Calculated properties

Cs₂PdAuO₄ in #38
functional: DFT-r2SCAN
mean Cs Bader volume: 37.0 Å3
mean Pd Bader volume: 20.9 Å3
mean Au Bader volume: 22.2 Å3
mean O Bader volume: 15.9 Å3

HfZr4Fe5 in P4/mmm
functional: DFT-r2SCAN
mean Hf Bader volume: 14.3 Å3
mean Zr Bader volume: 14.3 Å3
mean Fe Bader volume: 17.7 Å3

Ca2Ag4Ga3Al in P-4m2
functional: DFT-r2SCAN
mean Ca Bader volume: 14.8 Å3
mean Ag Bader volume: 25.0 Å3
mean Ga Bader volume: 20.3 Å3
mean Al Bader volume: 13.8 Å3

NbCuGa in #38
functional: DFT-r2SCAN
mean Nb Bader volume: 15.9 Å3
mean Cu Bader volume: 13.1 Å3
mean Ga Bader volume: 14.1 Å3

Co₃CdN in #221
functional: DFT-r2SCAN
mean Co Bader volume: 10.7 Å3
mean Cd Bader volume: 15.3 Å3
mean N Bader volume: 8.3 Å3

Pd₄AuB in #15
functional: DFT-r2SCAN
mean Pd Bader volume: 15.4 Å3
mean Au Bader volume: 18.2 Å3
mean B Bader volume: 5.8 Å3

Y6Mg5Au in Cmmm
functional: DFT-r2SCAN
mean Y Bader volume: 22.0 Å3
mean Mg Bader volume: 29.4 Å3
mean Au Bader volume: 41.9 Å3

Ni₂PtCu in #119
functional: DFT-r2SCAN
mean Ni Bader volume: 10.5 Å3
mean Pt Bader volume: 17.1 Å3
mean Cu Bader volume: 10.3 Å3

Y₆Sb₂Te₃Se in #12
functional: r2SCAN+rVV10
mean Y Bader volume: 17.0 Å3
mean Sb Bader volume: 40.8 Å3
mean Te Bader volume: 41.1 Å3
mean Se Bader volume: 33.1 Å3

CuZn5Ga in C2/c
functional: DFT-r2SCAN
mean Cu Bader volume: 13.5 Å3
mean Zn Bader volume: 14.8 Å3
mean Ga Bader volume: 18.2 Å3

Sc₈Ni₃ in #12
functional: DFT-r2SCAN
mean Sc Bader volume: 14.1 Å3
mean Ni Bader volume: 33.9 Å3

Y₃PdZn₈ in #160
functional: DFT-r2SCAN
mean Y Bader volume: 16.1 Å3
mean Pd Bader volume: 22.3 Å3
mean Zn Bader volume: 17.6 Å3